TASK on r2SCAN geometries predicts that R3m InGaZnO4 with Hf substituted for 6.25% of the Zn atoms (7.7×10²⁰ cm⁻³) (non-SOC calculation, crystal with distinct Ga and Zn layers, ordered array of charge-neutral dopants, undoped lattice constants from r2SCAN) (remark: not checked against measurements) has a mean energy of the Hf d level in the conduction band (above the valence band edge) of 6.01 eV, a bottom of the Hf d level in the conduction band (above the valence band edge) of 5.91 eV, a top of the Hf d level in the conduction band (above the valence band edge) of 6.31 eV, a filling of the Hf d level in the conduction band of 0.0 % and a share on Hf of the Hf d level in the conduction band of 42 %.
TASK on r2SCAN geometries predicts that β-Ga2O3 (C2/m) with substitutional Hf_Ga at a concentration of 1.6×10²¹ cm⁻³ (4.17% of Ga sites) (ordered array of neutral impurities, 6 nearest-neighbor O, pure host's r2SCAN lattice, local symmetry Cs, spin-orbit coupling neglected) (remark: not checked against measurements) has a mean energy of the Hf d level in the conduction band (above the valence band edge) of 6.76 eV, a bottom of the Hf d level in the conduction band (above the valence band edge) of 6.23 eV, a top of the Hf d level in the conduction band (above the valence band edge) of 7.11 eV, a filling of the Hf d level in the conduction band of 0.0 % and a share on Hf of the Hf d level in the conduction band of 58 %.